DFT (r2SCAN) predicts that a Ta2Si/Si (111) Schottky junction, with segregated Ti has an interface energy per unit area of 0.98 J m⁻². DFT (r2SCAN) gives a Ta5Si3/Si (001) Schottky junction, with segregated Cl an interface energy per unit area of 1.38 J m⁻². DFT (r2SCAN) predicts that a ZrAg/α-Ga2O3 (0001) Schottky junction has an interface energy per unit area of -4.21 J m⁻². DFT (r2SCAN) predicts that an Au3Cu/Si (111) Schottky junction has an interface energy per unit area of 0.51 J m⁻².